According to r²SCAN+SOC, P substituting for Ge (next to 1 Pb and 3 Si) in PbSiGe2 (R3m) (1 in 14) has a density of states within about 0.4 eV of the Fermi level of 0.208 states/eV per atom. At the PBEsol level, a neutral Ge-on-W antisite (next to 1 Ge and 9 Si) in W3MoGeSi7 (Pmm2) (24-atom cell) shows a density of states within about 0.4 eV of the Fermi level of 0.281 states/eV per atom. At the PBEsol level, Fe substituting for Pt in PtCo2Ni (P3m1) (25% Fe) shows a density of states within about 0.4 eV of the Fermi level of 0.975 states/eV per atom, a spin polarisation near the Fermi level of -57.00 %, a net spin moment of the cell of 19.74 μB and a largest spin moment on one atom of 2.683 μB. According to PBE+D3(BJ), Cl substituting for O in CuO (P42/mmc) (under +1% of biaxial strain in the (001) plane, 25% Cl) has a density of states within about 0.4 eV of the Fermi level of 0.619 states/eV per atom. At the r2SCAN level, a neutral Ge vacancy (site 2 of 2) in Si4Ge3C (P-42m) (under -3% of biaxial strain in the (001) plane, 32-atom cell) shows a density of states within about 0.4 eV of the Fermi level of 0.202 states/eV per atom. At the vdW-DF-C09 level, Ca_Sr in SrGa₂ (P6/mmm) (1 of 8 replaced) shows a density of states within about 0.4 eV of the Fermi level of 0.411 states/eV per atom. According to LDA, TiV3Co2Pd2Si4 (Pm) has a density of states within about 0.4 eV of the Fermi level of 0.711 states/eV per atom. According to PBE, B_N in Hf₂ZrCN (R3m) (1 of 7 replaced) (remark: doubtful: the average over energy may be far from the value at the Fermi level itself, and can even change the other way) has a density of states within about 0.4 eV of the Fermi level of 0.514 states/eV per atom. According to PBE, marcasite LiO₂ (Pnnm) has a density of states within about 0.4 eV of the Fermi level of 0.545 states/eV per atom. At the PBE level, W2Cr2CN (P4mm) shows a density of states within about 0.4 eV of the Fermi level of 0.470 states/eV per atom. According to PBEsol, Bi_Ge (next to 1 Ge and 3 Sn) in SnGe₃ (R3m) (1 of 21 replaced) has a density of states within about 0.4 eV of the Fermi level of 0.151 states/eV per atom. At the LDA level, B_Si (site 2 of 2) in SnSiGe₂ (R3m) (1 of 8 replaced) shows a density of states within about 0.4 eV of the Fermi level of 0.097 states/eV per atom. According to PBE, Cu_Ag in CaAg (Cmcm) (1 of 12 replaced) has a density of states within about 0.4 eV of the Fermi level of 0.555 states/eV per atom. At the PBE level, neutral V_Ta (site 2 of 2) in Ta₃Nb₂C₅ (R3̄m) (40 atoms/cell) shows a density of states within about 0.4 eV of the Fermi level of 0.319 states/eV per atom. According to LDA, As_Sb (next to 1 Al and 3 Ga) in Ga₂AlPSb₂ (P3m1) (1 of 8 replaced) has a density of states within about 0.4 eV of the Fermi level of 0.053 states/eV per atom. At the PBEsol level, H_N in cubic ZrN (1 of 16 replaced) shows a density of states within about 0.4 eV of the Fermi level of 0.325 states/eV per atom. At the PBE level, Cd_Pt in fcc Pt (1 of 27 replaced) shows a density of states within about 0.4 eV of the Fermi level of 1.364 states/eV per atom. According to PBEsol, HfTi₂Nb₃C₆ (C2/m) has a density of states within about 0.4 eV of the Fermi level of 0.305 states/eV per atom. According to PBEsol, Ta_Y in YB₂C₂ (P4/mbm) (1 of 8 replaced) has a density of states within about 0.4 eV of the Fermi level of 0.153 states/eV per atom. At the PBEsol level, neutral V_Nb in a sheet of NbWS₄ (36 atoms/cell) (remark: doubtful) shows a density of states within about 0.4 eV of the Fermi level of 0.494 states/eV per atom. At the PBEsol level, Ni₂In₃ (P3̄m1) shows a density of states within about 0.4 eV of the Fermi level of 0.343 states/eV per atom. At the LDA level, Zr₂CS MAX phase (P6₃/mmc) shows a density of states within about 0.4 eV of the Fermi level of 0.221 states/eV per atom. According to PBE, HfZrN₂ (P4/mmm) has a density of states within about 0.4 eV of the Fermi level of 0.328 states/eV per atom and an energy of mixing from HfN and ZrN in the Fm-3m structure of 1.250 meV/atom. At the AM05 level, Hf₆O (P3̄1c) shows a density of states within about 0.4 eV of the Fermi level of 0.597 states/eV per atom. At the PBE+D4 level, Al₂Cd (I4/mmm) shows a density of states within about 0.4 eV of the Fermi level of 0.413 states/eV per atom. At the rSCAN level, WMo2ReS8 (Imm2) shows a density of states within about 0.4 eV of the Fermi level of 0.226 states/eV per atom. At the PBEsol level, O substituting for N in NaBa3N (P63/mmc) (1 in 6) (remark: doubtful: the average over energy may be far from the value at the Fermi level itself, and can even change the other way) shows a density of states within about 0.4 eV of the Fermi level of 0.822 states/eV per atom. According to r2SCAN, Ti3C2Ge (P63/mmc) has a density of states within about 0.4 eV of the Fermi level of 0.298 states/eV per atom. According to PBEsol, Ni₂RhTe₄ (C2/m) has a density of states within about 0.4 eV of the Fermi level of 0.587 states/eV per atom and an energy of mixing from Rh3Te4 and Ni3Te4 in the C2/m structure of -2.120 meV/atom. At the PBEsol level, Ga substituting for Cu (next to 4 Al, 4 Cu and 4 Pd) in FePd3Cu3Al (P-4m2) (16.7% Ga) shows a density of states within about 0.4 eV of the Fermi level of 0.633 states/eV per atom, a spin polarisation near the Fermi level of -53.40 %, a net spin moment of the cell of 6.843 μB and a largest spin moment on one atom of 3.060 μB. According to PBEsol, TiNbCuAl₅ (P4/mmm) has a density of states within about 0.4 eV of the Fermi level of 0.706 states/eV per atom. At the PBE level, Mo2CrN3 (P-6m2) shows a density of states within about 0.4 eV of the Fermi level of 0.653 states/eV per atom.